{"compound": "C3Pt2Si3Sn2", "space_group": "P3m1, #156", "system": "C-site N (next to 1 Si), sublattice concentration 1/12", "method": "DFT (r2SCAN)", "electronic density of states near the Fermi level (within about 0.4 eV) [states/eV per atom]": 0.201}